crystal & symmetry & system & functional & electronic DOS in a window of about ±0.2 eV centered on the Fermi energy [states/eV per atom] & average electron speed at the Fermi level [10⁵ m/s] \\
\hline
HfMoN2 & P-6m2 & P = 6 GPa & DFT-PBE & 0.268 & 2.373 \\